Computed values

Task: estimate the RPBE result for Co in the Σ = 5 (210) symmetric tilt boundary of fcc Rh, tilt axis [001] (areal solute density 1.24 atoms/nm²) (remark: the same calculation in r2SCAN missed its lab check).
Answer: segregation energy from its most stable site in bulk Rh (negative if bound) (most stable site) -0.21 eV